Calculated properties

Within revPBE, AuNi [R-3m, No. 166] is found to have a net magnetic moment μ of 0.22 μB per atom. BaCoOSe [Cmcm] (+2.4% biaxial strain in the (001) plane) was studied in PBE, where its net magnetic moment μ equals 0.75 μB per atom. Within PBE, CoMgO6Ti2 [R3, No. 146] (+3.6% [1-100] uniaxial strain) is found to have a net magnetic moment μ of 0.30 μB per atom. Within WC+U, MnSe [R-3m] is found to have a net magnetic moment μ of 0.00 μB per atom. FeO2Zn [C2/m, No. 12] was studied in PBE (remark: not the ground state), where its net magnetic moment μ equals 0.00 μB per atom. V2WMoTe8 [P3m1] (-0.5% biaxial strain in the (0001) plane) was studied in rev-vdW-DF2, where its net magnetic moment μ equals 0.14 μB per atom. AlBi2FeO6 [R3, No. 146] (-1% (0001) biaxial strain) was studied in PBEsol (remark: not the ground state), where its net magnetic moment μ equals 0.50 μB per atom. Within PBE+U, F3Mn2O [Imma, No. 74] is found to have a net magnetic moment μ of 1.50 μB per atom. FeTaO4 [Cmmm] was studied in HSE06 (remark: not the ground state), where its net magnetic moment μ equals 0.83 μB per atom. Within PBE, Li3VTe4 [Pm-3m] is found to have a net magnetic moment μ of 0.53 μB per atom. Within r²SCAN, alpha-manganese sulfide (remark: not the ground state) is found to have a net magnetic moment μ of 2.49 μB per atom. Within r²SCAN, Ba2RuTaO6 [Fm-3m] (+3% uniaxial strain along [001]) is found to have a net magnetic moment μ of 0.10 μB per atom. Within WC, a sheet of FeTe (iron telluride) is found to have a net magnetic moment μ of 0.97 μB per atom. MnS4Sr2 [I4/mmm, No. 139] (+1.2% (001) biaxial strain) was studied in WC, where its net magnetic moment μ equals 0.46 μB per atom. cubic vanadium monoxide (+1.5% (110) biaxial strain) was studied in LDA, where its net magnetic moment μ equals 0.00 μB per atom. Within PBE, ZrFe6Ge6 [P6/mmm] is found to have a net magnetic moment μ of 0.86 μB per atom.